DFT results

triclinic LiMoO2 (No. 2) was studied in r2SCAN, where its density equals 6.09 g/cm³, its E_hull (compound itself excluded from the hull) equals -16 meV atom⁻¹ and its cohesion energy equals 5.32 eV atom⁻¹.

Within r2SCAN+rVV10, orthorhombic Ba(SeH)I (No. 62) is found to have a density of 4.88 g/cm³, an E_hull (compound itself excluded from the hull) of 7 meV atom⁻¹ and a cohesion energy of 3.58 eV atom⁻¹.